formula	system	method	remark	result
Cu substituting for Si at the coincidence interface of B20 CoSi(001) with Ti-terminated TiN(111)	substituting for Si 3.2 Å from the interface plane, one solute atom per 1.15 nm², matched at 6:15 surface cells, rotated by 0°, TiN strained by 1.5% and -2.4%	r2SCAN meta-GGA	not checked against measurements; an idealized interface, with no sites tried inside the TiN; r2SCAN probably overstates its magnetism; the host has moments that may be an artifact; the interface was relaxed in a higher electronic state	segregation energy E_seg (zero: solute substituting in bulk CoSi, negative: bound) -0.37 eV
P substituting for Si at the coincidence interface of B20 CoSi(001) with O-terminated α-quartz SiO2(0001)	one solute atom per 1.54 nm², matched at 8:7 surface cells, rotated by 0°, SiO2 strained by 2.9% and 1.8%	RPBE	not checked against measurements; an idealized interface, with no sites tried inside the SiO2; the partner has distorted; the host has moments that may be an artifact; the interface was relaxed in a higher electronic state	energy change on moving the solute from a substitutional site in bulk CoSi to the most stable segregation site -0.63 eV
As on Si sites at the coincidence-matched Ti(0001)/B20 CoSi(001) interface	replacing one Si atom 1.0 Å from the interface, one solute per 1.15 nm², 6:15 commensurate surface cells, twist angle 0°, in-plane strains of 3.4% and -0.5% in Ti	r2SCAN meta-GGA	not checked against measurements; an idealized interface, with no sites tried inside the Ti; the partner has distorted; r2SCAN probably overstates its magnetism; a lower structure may exist; a lower, rearranged form isn't counted; may not be fully relaxed; the host has moments that may be an artifact; the interface was relaxed in a higher electronic state	segregation energy E_seg (zero: solute substituting in bulk CoSi, negative: bound) -0.94 eV
Si_Co at the CSL interface between B20-type CoSi(001) and WC-type TaN(0001) with Ta termination of the TaN	antisite at the Co site under greatest compression, one antisite per 1.54 nm², 8:21 surface-cell ratio, relative rotation 0°, TaN under -0.5% and -1.5% strain	r2SCAN meta-GGA	not checked against measurements; an idealized interface, with no sites tried inside the TaN; r2SCAN probably overstates its magnetism; the host has moments that may be an artifact; the interface was relaxed in a higher electronic state	segregation energy E_seg (zero: solute substituting in bulk CoSi, negative: bound) -0.25 eV